compound & case & theory & remark & ΔE$_{f}$ [Rh(s), CH$_{4}$(g), H$_{2}$O(g), H$_{2}$(g) reference] [eV] \\
\hline
RhO(cod) adsorbed on Rh(100) & cod: 1,5-cyclooctadiene & r2SCAN+rVV10//rev-vdW-DF2 & the same calculation in rev-vdW-DF2 missed its lab check & 7.19 \\